Simulation summary

Si: the Si(001) surface with 1 F added and 3 Si removed, structure fe40b7 was studied in PBEsol, where its relative energy (starting structure = 0) equals 0.08 eV.